First-principles data

HSE06 at r2SCAN's lattice gives Na_Zn–Ag_Zn in zinc oxide (ZnO) (Cs geometry, charge q = -1) a mean distance from Na to 4 O neighbours (for the defect's Na) of 2.192 Å.